Computed values

| compound | case | theory | remark | ¹¹⁵In C_Q [MHz] |
|---|---|---|---|---|
| amorphous InGaZnO$_4$ cooled from the melt at 270 K/ps | In atom (bonded to 5 O; 3.17 Å from the defect) at interstitial H (charge -1; as a hydroxyl; nearest metals Zn at 2.1 Å, Ga at 2.3 Å, Ga at 2.5 Å, In at 2.9 Å and In at 3.2 Å) | HSE06 on r2SCAN geometries | such values missed their lab check, which had only other elements; a learned potential made the glass; metals trap two of the electrons, and in HSE06 such forms are almost never as stable as charge +1; includes a lasting rearrangement of the glass | 266 |